Calculated properties

| Crystal | Space group | Method | Bulk modulus B [GPa] |
|---|---|---|---|
| tetragonal ordered CuIn0.5Al0.5S2 | I-42m, no. 121 | r2SCAN | 81 |
| rhombohedral La2TeBr2 | R-3m, no. 166 | r2SCAN+rVV10 | 25 |
| Mg3Al2N4 | C2/c | r2SCAN | 140 |
| Na3MoO3F3 | R3 | r2SCAN | 51 |